Q: What does PBEsol give for monoclinic Ge11AsSi4 [Cm] (middle pair)?
A: The shortest distance between the two As atoms is 4.584 Å.